Relaxed structures from a DFT study of an N vacancy near the interface of Al2SiO5 on GaN(0001)

They can include metastable forms and reference structures, such as a clean host or a free molecule. Learned potentials proposed many of the starting structures, and made any amorphous part.

A periodic cell (Al60Ga150H8N149O152Si30, charge +3), relaxed in HSE06:
549
Lattice="11.037 11.47 0 -11.92 11.47 0 0.5053 -0.5656 23.5528" pbc="T T T"
N -4.228 8.578 0.012
N 7.218 8.619 0.048
N -10.458 10.143 0.028
N -8.322 12.398 0.045
N 3.141 12.42 0.044
N 0.481 1.667 0.063
N 2.701 3.976 0.106
N -3.393 5.545 0.081
Ga 3.602 7.535 0.118
N -1.174 7.834 0.069
N 0.993 10.145 0.052
N -2.087 10.871 0.073
N 9.389 10.877 0.072
N 0.02 13.156 0.075
N 2.26 15.453 0.089
N -3.912 17.05 0.077
N -1.637 19.329 0.067
Ga -7.822 7.566 0.491
Ga -5.598 9.833 0.532
Ga 5.854 9.866 0.546
Ga -3.454 12.199 0.49
Ga 8.034 12.205 0.488
Ga -6.521 12.936 0.506
Ga 4.941 12.991 0.501
Ga -4.363 15.2 0.534
Ga 7.135 15.204 0.548
Ga -0.786 2.997 0.637
Ga 1.416 5.287 0.625
Ga -1.607 5.998 0.618
Ga -4.775 6.821 0.62
Ga -8.634 10.557 0.576
Ga 2.8 10.596 0.584
Ga -1.257 14.491 0.633
Ga 4.071 16.004 0.577
Ga 0.978 16.786 0.625
Ga -2.057 17.485 0.601
Ga 0.577 8.353 0.655
Ga -2.549 9.083 0.696
Ga -11.79 11.375 0.708
Ga -0.341 11.404 0.718
Ga -9.664 13.65 0.702
Ga 1.788 13.697 0.688
Ga -7.459 15.959 0.722
Ga -5.21 18.351 0.726
Ga 0.156 19.813 0.651
Ga -2.976 20.562 0.719
N 4.796 6.423 0.973
N -3.866 3.737 2.516
N -7.846 7.569 2.504
N -5.611 9.858 2.507
N 5.881 9.888 2.525
N -8.705 10.608 2.542
N -3.431 12.152 2.476
N 8.056 12.165 2.471
N -6.498 12.861 2.484
N 4.963 12.918 2.486
N -4.306 15.202 2.518
N 4.082 15.973 2.547
N -0.777 2.967 2.583
N 1.453 5.276 2.583
N -1.633 6.037 2.576
N -4.74 6.802 2.576
N 0.587 8.344 2.591
N -2.526 9.105 2.617
N 2.757 10.628 2.555
N -11.808 11.373 2.625
N -0.33 11.376 2.636
N -9.625 13.644 2.623
N 1.846 13.681 2.612
N -1.225 14.452 2.583
N 1.005 16.773 2.575
N -2.051 17.505 2.557
N 0.133 19.808 2.581
N -2.954 20.583 2.632
N -7.402 15.808 2.667
N -5.039 18.286 2.661
Ga 5.148 6.1 3.031
Ga -2.558 2.473 3.179
Ga -0.371 4.722 3.229
Ga -3.436 5.522 3.189
Ga -6.527 6.298 3.162
Ga -1.261 7.825 3.241
Ga -4.322 8.584 3.2
Ga -7.381 9.335 3.165
Ga -10.455 10.111 3.229
Ga -2.122 10.901 3.226
Ga 9.379 10.899 3.225
Ga -5.18 11.619 3.168
Ga 6.328 11.716 3.177
Ga -8.257 12.373 3.198
Ga 3.198 12.474 3.208
Ga -2.993 13.927 3.175
Ga -6.03 14.598 3.204
Ga 5.402 14.719 3.168
Ga 2.321 15.491 3.195
Ga -0.745 16.235 3.207
Ga -3.778 16.953 3.216
Ga 1.463 18.542 3.217
Ga -1.625 19.285 3.223
Ga 0.538 1.681 3.254
Ga 2.752 3.939 3.26
Ga 7.213 8.604 3.251
Ga 4.201 9.738 3.327
Ga 1 10.137 3.27
Ga 0.084 13.182 3.251
Ga 1.523 6.944 3.388
N 4.932 6.309 5.002
N -2.547 2.466 5.129
N -3.42 5.525 5.141
N -6.521 6.292 5.121
N -4.307 8.588 5.149
N -7.392 9.349 5.13
N -5.185 11.641 5.127
N 6.284 11.656 5.128
N -2.982 13.926 5.129
N -6.062 14.683 5.149
N 5.401 14.703 5.122
N 2.313 15.461 5.149
N 0.543 1.695 5.194
N 2.734 3.98 5.189
N -0.327 4.761 5.163
N 1.86 7.061 5.208
N -1.198 7.83 5.176
N 7.166 8.609 5.177
N 4.079 9.37 5.157
N -10.481 10.122 5.175
N 0.995 10.124 5.198
N -2.103 10.885 5.168
N 9.371 10.894 5.165
N -8.277 12.397 5.154
N 3.196 12.402 5.155
N 0.106 13.167 5.192
N -0.765 16.229 5.152
N -3.854 16.98 5.158
N 1.44 18.534 5.162
N -1.646 19.298 5.166
Ga 4.522 4.503 5.739
Ga 6.717 6.796 5.731
Ga 0.105 -0.093 5.827
Ga 2.317 2.184 5.826
Ga -0.786 2.966 5.801
Ga -3.875 3.739 5.774
Ga -1.662 6.036 5.791
Ga -4.766 6.802 5.772
Ga -7.826 7.568 5.788
Ga 3.665 7.556 5.771
Ga -2.557 9.104 5.808
Ga 8.95 9.102 5.802
Ga -5.638 9.86 5.788
Ga 5.873 9.882 5.832
Ga -8.711 10.609 5.813
Ga -0.352 11.396 5.842
Ga -3.431 12.157 5.797
Ga 8.057 12.165 5.801
Ga -6.514 12.904 5.79
Ga 4.958 12.938 5.789
Ga 1.869 13.695 5.819
Ga -1.225 14.452 5.789
Ga -4.301 15.192 5.784
Ga 4.076 15.988 5.773
Ga 1 16.748 5.789
Ga -2.083 17.507 5.783
Ga 0.126 19.809 5.812
Ga 1.429 5.232 5.851
Ga 0.534 8.373 5.877
Ga 2.734 10.65 5.865
N -0.78 2.977 7.743
N -3.875 3.735 7.721
N 4.503 4.519 7.694
N -1.646 6.042 7.724
N -4.77 6.802 7.72
N 6.692 6.795 7.681
N -7.83 7.561 7.729
N 3.642 7.567 7.705
N 8.929 9.097 7.743
N -5.643 9.867 7.737
N -3.421 12.159 7.742
N 8.052 12.162 7.741
N -6.53 12.924 7.729
N 4.94 12.935 7.727
N -1.221 14.449 7.735
N -4.313 15.2 7.725
N 4.065 15.984 7.722
N 0.996 16.747 7.731
N -2.088 17.511 7.716
N 0.084 -0.091 7.784
N 2.307 2.199 7.782
N 1.433 5.277 7.767
N 0.563 8.364 7.801
N -2.545 9.095 7.754
N 5.823 9.876 7.754
N -8.727 10.611 7.774
N 2.744 10.621 7.8
N -0.349 11.378 7.796
N 1.865 13.677 7.78
N 0.125 19.824 7.76
Ga -3.431 5.536 8.316
Ga -6.095 14.718 8.346
Ga -3.871 17.005 8.293
Ga 0.527 1.693 8.399
Ga -2.544 2.477 8.383
Ga 2.76 3.995 8.392
Ga -0.337 4.758 8.373
Ga -6.533 6.285 8.401
Ga 4.943 6.28 8.385
Ga 1.89 7.065 8.398
Ga -1.215 7.825 8.387
Ga -4.324 8.583 8.378
Ga 7.157 8.571 8.351
Ga -7.398 9.322 8.412
Ga 4.066 9.328 8.429
Ga -10.494 10.132 8.444
Ga -2.129 10.875 8.427
Ga 9.347 10.87 8.421
Ga -5.196 11.658 8.356
Ga 6.275 11.679 8.358
Ga -8.272 12.386 8.4
Ga 3.2 12.406 8.424
Ga 0.081 13.174 8.4
Ga -2.979 13.943 8.38
Ga 5.381 14.725 8.368
Ga 2.311 15.483 8.391
Ga -0.764 16.233 8.354
Ga 1.45 18.53 8.378
Ga -1.644 19.295 8.355
Ga 0.982 10.149 8.5
N -3.409 5.548 10.237
N -3.859 17.022 10.216
N -2.531 2.492 10.34
N -0.32 4.754 10.312
N 4.925 6.26 10.336
N 1.886 7.061 10.323
N -1.182 7.812 10.319
N -4.335 8.576 10.32
N 7.133 8.562 10.282
N -5.202 11.69 10.281
N 6.263 11.701 10.274
N -2.973 13.966 10.336
N -6.11 14.739 10.289
N 5.371 14.738 10.311
N -0.756 16.232 10.298
N 1.448 18.531 10.307
N -1.625 19.287 10.285
N 0.509 1.691 10.363
N 2.732 3.993 10.357
N -6.541 6.263 10.357
N -7.399 9.296 10.357
N 4.06 9.3 10.372
N -10.522 10.168 10.443
N -2.167 10.872 10.392
N 9.297 10.863 10.39
N -8.272 12.384 10.362
N 3.192 12.391 10.385
N 0.058 13.167 10.359
N 2.293 15.482 10.355
N 0.97 10.172 10.501
Ga -4.327 15.268 10.842
Ga -2.099 17.514 10.833
Ga 2.298 2.187 10.892
Ga -3.885 3.797 10.864
Ga 1.427 5.298 10.947
Ga -1.658 6.037 10.865
Ga -4.764 6.78 10.895
Ga 6.707 6.774 10.875
Ga -5.64 9.887 10.932
Ga 5.84 9.88 10.881
Ga -6.506 12.94 10.922
Ga 4.956 12.944 10.945
Ga 1.838 13.685 10.889
Ga 0.128 19.793 10.921
Ga -0.778 3.002 10.975
Ga 4.495 4.504 11.02
Ga 0.569 8.326 10.962
Ga -2.569 9.04 11.012
Ga 8.9 9.02 10.985
Ga -8.687 10.581 11.023
Ga 11.033 11.401 11.028
Ga -3.474 12.192 10.967
Ga 7.992 12.187 10.966
Ga -1.223 14.487 10.976
Ga 4.05 15.982 11.039
Ga 0.985 16.781 10.957
Ga -7.848 7.527 11.099
Ga 3.634 7.524 11.101
Ga 2.81 10.599 11.118
Ga -0.444 11.418 11.06
H -2.412 8.801 12.514
H -2.919 20.163 12.477
O 5.997 10.309 12.596
O -3.911 3.831 12.71
O -1.694 5.663 12.706
O -4.626 6.413 12.679
O -5.528 10.336 12.658
O 1.774 13.565 12.746
O -4.351 15.301 12.69
O -2.149 17.161 12.672
O -5.12 17.858 12.658
O 0.465 19.665 12.736
O 2.276 1.968 12.766
O 1.163 5.472 12.835
O 0.905 8.183 12.789
O -8.313 10.373 12.797
O -3.575 12.541 12.84
O 7.886 12.551 12.837
O -6.439 13.305 12.779
O 5.001 13.298 12.803
O 0.722 16.951 12.849
O -0.426 0.379 12.879
O -0.34 3.154 12.876
O 4.131 4.145 12.874
O 3.532 7.085 12.875
O 3.269 10.452 12.888
O -0.859 11.851 12.909
O -0.824 14.648 12.873
O 3.7 15.636 12.903
O 3.097 18.559 12.874
Al -4.786 13.741 13.414
Al 6.656 13.736 13.418
Al 0.612 1.749 13.489
Al -0.34 4.829 13.482
Al -3.291 5.434 13.518
Al 0.15 13.262 13.513
Al -0.805 16.329 13.473
Al -3.741 16.91 13.485
Al -8.021 13.672 13.591
Al 3.403 13.722 13.598
Al 2.084 6.72 13.743
Al 1.693 18.147 13.785
Al -2.437 11.637 13.91
Al 9.044 11.648 13.88
O 8.117 10.093 14.033
Si -5.082 10.063 14.149
O -3.398 10.092 14.104
Si 6.428 10.067 14.087
Si 0.494 8.845 14.218
Si 0.039 20.301 14.151
Al -5.136 7.038 14.279
Al 6.301 7.023 14.259
O -10.329 10.306 14.34
Si -8.747 10.731 14.266
Si 4.195 4.768 14.389
O 1.301 10.216 14.449
Si 2.834 10.816 14.378
Si 3.813 16.247 14.43
O -1.036 8.912 14.547
O -1.483 20.274 14.49
O -3.367 7.034 14.637
O -5.576 8.625 14.647
O 5.932 8.639 14.628
O -8.168 12.22 14.643
O 2.996 12.382 14.648
O -3.848 18.487 14.594
O 5.476 5.589 14.818
O -3.144 15.955 14.838
O 5.103 17.065 14.827
O -2.709 4.482 14.885
Al 8.775 8.605 14.854
O 2.879 5.534 15.046
Al -2.698 8.639 14.952
O 0.887 1.695 15.149
O 1.112 7.559 15.092
O 6.006 11.194 15.128
O -4.823 13.819 15.096
O 6.7 13.873 15.092
O -7.971 14.724 15.086
O 3.63 14.737 15.124
O 2.488 16.994 15.081
O 0.726 19.084 15.073
O -5.528 11.156 15.224
O 0.309 13.189 15.181
O -0.736 16.793 15.232
O -0.264 5.234 15.26
O -2.239 12.2 15.497
O 9.357 12.213 15.457
O -8.167 10.133 15.709
O 3.527 10.303 15.836
Si -1.685 4.751 16.021
Si -2.158 16.275 16.004
Al -6.89 11.477 16.177
Al 0.066 6.788 16.444
O 8.618 9.2 16.437
Al -0.341 18.26 16.407
Al 1.015 0.761 16.528
O -2.957 9.136 16.55
Al 5.136 11.131 16.607
Al 0.595 12.343 16.592
Si -5.241 13.929 16.592
Si 6.226 13.932 16.573
Al 3.166 13.881 16.722
O 4.864 13.01 16.818
O -6.722 13.181 16.814
Al -8.451 13.998 16.754
O -1.353 3.361 16.851
Al 2.726 5.114 16.86
O -10.772 10.526 16.886
O 0.748 10.621 16.893
O -1.809 14.953 16.866
O 1.3 14.99 16.942
Al 2.312 16.507 16.943
O -2.257 17.646 16.902
O 1.782 3.506 16.954
O -1.741 6.105 16.957
Al 9.04 12.821 16.991
Al -2.52 12.614 17.091
O -9.23 12.405 17.174
O -5.278 15.404 17.191
O 6.132 15.373 17.235
Al -8.917 10.523 17.322
O 2.235 12.479 17.302
O 1.453 6.208 17.416
O -0.287 8.185 17.43
Al 2.643 10.685 17.384
O 1.022 17.676 17.397
O 3.899 6.799 17.529
O 7.344 13.116 17.528
O -0.798 19.591 17.454
O 6.746 6.908 17.58
O -4.196 13.105 17.618
Al 0.242 3.215 17.686
O 3.966 4.038 17.669
O 6.534 10.184 17.727
Al -0.247 14.757 17.684
O 3.532 15.336 17.747
O 3.449 18.029 17.666
Si 8.133 9.727 17.823
O -0.153 1.379 17.863
O -4.754 6.82 17.858
O -7.261 10.767 17.913
O -0.638 12.897 17.894
Si 0.399 9.473 17.995
Si -3.223 9.583 18.036
Si -0.097 20.863 18.018
O 2.034 9.108 18.204
O 4.211 10.848 18.192
O -2.44 11.133 18.242
O 8.93 11.213 18.205
Al -3.456 18.282 18.161
O 1.545 20.504 18.219
Al -3.005 6.69 18.255
Si 5.334 7.078 18.29
O -4.712 10.043 18.313
Al 2.42 7.384 18.38
Si -6.195 6.843 18.545
Al -6.399 15.624 18.47
Al 1.989 18.773 18.452
Al 5.071 15.517 18.602
O 8.408 8.493 18.85
O -2.767 8.306 18.937
Al -6.215 9.91 19.031
O -0.572 15.655 19.147
O -0.121 4.064 19.158
O 5.022 8.373 19.237
Al 5.466 10.155 19.187
O -0.707 21.669 19.234
O -2.622 5.249 19.254
O 5.382 5.728 19.32
O -6.712 8.226 19.287
O -0.174 10.244 19.258
Al 10.301 11.636 19.25
Al -1.119 11.672 19.289
O -3.091 16.874 19.277
Al 7.108 13.215 19.377
O -2.286 2.514 19.48
Al -4.392 13.497 19.476
O -2.726 14.123 19.452
O 4.88 17.01 19.571
Si -1.677 4.056 19.654
O 5.762 14.283 19.652
O -5.835 14.489 19.669
Si -2.117 15.662 19.657
O 6.68 11.559 19.943
O 2.247 6.939 19.996
O 1.644 18.456 20.065
O -4.272 12.038 20.47
O -0.784 0.907 20.907
O -6.012 10.146 20.862
O -1.222 12.449 20.91
Al 5.562 6.06 21.015
O 5.335 10.109 21.068
O 1.435 2.569 21.328
O -1.313 3.818 21.286
O 2.392 4.705 21.309
O -2.051 7.178 21.344
O -5.118 7.501 21.277
O 6.337 7.559 21.342
O -8.492 9.146 21.325
O -10.176 11.113 21.292
O 1.279 11.127 21.349
O 0.999 14.065 21.325
O -1.749 15.36 21.281
O 1.91 16.217 21.316
O -2.513 18.815 21.32
O 2.904 9.08 21.352
O -3.386 9.778 21.351
O 8.027 9.885 21.368
O 7.223 13.43 21.353
O 4.178 14.087 21.428
O -4.238 14.26 21.407
Al -2.035 2.144 21.528
Al -5.819 5.883 21.508
O 0.433 6.057 21.458
Si 2.301 6.33 21.469
Al -6.826 8.496 21.451
O 0.252 8.631 21.456
Al 4.58 8.568 21.506
Si -4.598 10.815 21.455
Si 6.76 10.853 21.477
Al -2.539 13.698 21.487
O -7.346 13.848 21.466
Si 5.804 14.414 21.512
O 6.259 15.956 21.503
O -0.122 17.525 21.489
Si 1.99 17.843 21.503
O 3.618 18.197 21.527
O -0.167 20.127 21.457
Al 0.495 4.191 21.574
Al -3.516 8.075 21.648
Al 0.042 15.728 21.57
O 4.046 6.736 21.659
Al 7.945 8.17 21.693
Si -5.844 14.531 21.659
Al 0.836 0.991 21.761
Al 3.086 3.168 21.811
Si -9.922 9.615 21.804
Si 1.499 9.623 21.826
Al 0.374 12.51 21.772
Al 2.623 14.696 21.796
Si -0.573 7.302 21.873
O -6.053 16.129 21.874
Si -1.019 18.809 21.865
H -2.926 4.999 22.616
H -1.592 10.239 22.607
H 9.905 10.236 22.608
H -7.849 11.869 22.579
H 3.598 11.868 22.578
H -3.401 16.505 22.611
N -4.715 11.109 23.248
N 6.731 11.144 23.264
N -2.004 1.938 23.425
N 2.264 6.52 23.361
N -6.812 8.772 23.438
N -2.48 13.408 23.403
N 5.881 14.173 23.423
N 1.883 18.01 23.371
N 0.22 4.177 23.512
N -5.992 5.726 23.522
N 4.618 8.787 23.492
N -5.662 14.181 23.506
N -0.234 15.658 23.518
